Computed values

1. hexagonal gallium nitride, defect pair of a Fe dopant on a Ga site and a Cd dopant on a Ga site, charge -1, spin 5/2, about Cs symmetry, nucleus: Ga with 4 N at 1.90 to 1.95 Å, 3.24 Å from the atom with the most spin, mean of 2 alike: DFT-HSE06 e²qQ/h for ⁶⁹Ga -11.7 MHz, η_EFG 0.29, spin density integrated over the atom's Voronoi cell 0.008 electrons, s-projected spin magnetization within the atom's PAW sphere 0.002 electrons, p-orbital spin population in the atom's PAW sphere 0.004 electrons, N_d↑ − N_d↓ in the atom's PAW sphere 0.003 electrons
2. monoclinic gallium oxide, defect pair of a Ti dopant on a Ga site and a Li dopant on a Ga site, charge +2, spin 3/2, on the Ga site with 4 O at a mean 1.84 Å and the Ga site with 6 O at a mean 2.00 Å, about Cs symmetry, nucleus: Ga with 4 O at 1.82 to 1.89 Å, 3.54 Å from the atom with the most spin, mean of 2 alike: PBEsol on HSE06 geometries (remark: the ground state is unsure) e²qQ/h for ⁶⁹Ga 18.6 MHz, spin density integrated over the atom's Voronoi cell -0.004 electrons